First-principles data

| formula | system | functional | remark | ¹¹⁵In hyperfine A-tensor eigenvalue with the smallest absolute value [MHz] | intermediate-magnitude principal value of the ¹¹⁵In hyperfine tensor [MHz] | largest-magnitude principal value of the ¹¹⁵In hyperfine tensor [MHz] |
|---|---|---|---|---|---|---|
| c-In$_{2}$O$_{3}$ | Ga–Ga defect pair (Ga$_{\mathrm{In}}$–Ga$_{\mathrm{In}}$), charge +1, spin 1/2, on the In site with 6 O at a mean 2.18 Å and the In site with 6 O at a mean 2.19 Å, about C1 symmetry, nucleus: In with 6 O at 2.13 to 2.21 Å, 2.19 Å from the atom with the most spin | HSE06 | the isotropic part lacks core polarization | -110 | -112 | -120 |